Simulation summary

| Formula | Space group | Method | Result |
|---|---|---|---|
| K₂Al₂As₂O₇ | R3̄m | r2SCAN+rVV10 | magnetic moment 0.00 μB per atom |
| La2CrO6 | C2/c | r²SCAN | mean lattice thermal conductivity with one isotope of each element at 300 K by the Boltzmann equation in r2SCAN 2.01 W/(m K); share of the heat-carrying phonons' scattering that is by four-phonon collisions at 300 K by the Boltzmann equation in r2SCAN 24 % |